Computed values

Sc4Te7Se (Cm) by PET-OMat-S (machine-learned potential) → formation enthalpy -1.02 eV per atom
LuAu4Sn (P6/mmm) by r2SCAN+SOC → formation enthalpy -0.42 eV per atom
AgCuAl (Cc) by r²SCAN → formation enthalpy -0.07 eV per atom
YHfRuAg (P4mm) by PET-MAD-S 1.6 (machine-learned potential) → formation enthalpy -0.45 eV per atom
Na3AuC4N4 (R3c) by r2SCAN+SOC → formation enthalpy -0.17 eV per atom
Pb2ClF5 (I4mm) by PET-MAD-S 1.6 (machine-learned potential) → formation enthalpy -2.07 eV per atom
Al2InGa (P4/mmm) by r2SCAN+rVV10 → formation enthalpy 0.15 eV per atom
Ga3Al4As7 (R3m) by r²SCAN → formation enthalpy -0.56 eV per atom
BaFe2SbAs (I4mm) by r²SCAN (remark: doubtful: the cells may be in different spin or electronic states, so their differences needn't come from the stated change) → formation enthalpy -0.25 eV per atom
CdSnTeO6 (P312) by HSE06 → formation enthalpy -1.27 eV per atom
K2NiCl4 (P4/mmm) by LDA → formation enthalpy -1.56 eV per atom
PbHg2ZnS4 (I-42m) by r2SCAN+rVV10+SOC → formation enthalpy -0.46 eV per atom